Simulation summary

[HSE12s] RbNaTlBi, (11-20)-oriented film, about 11 Å thick (on the ordered crystal's own axes), with In for the outermost Na: ionization potential = 3.62 eV
[MACE-MPA-0 (machine-learned potential)] hexagonal TaVSi (P-62m, No. 189), neutral vanadium antisite on the Si site (6-fold site), 27-atom cell, from the pure elements: defect formation energy = 2.77 eV
[DFT (r2SCAN)] Y2Zn2Al (P4/mbm): average DOS within approximately ±0.4 eV of the Fermi level = 0.767 states/eV per atom
[hybrid DFT (HSE06)] tetragonal Sr₄Mg₃Ag (P4/mmm, No. 123), (1 1 0) surface, 5.7 Å film: theoretical energy gap = 0.00 eV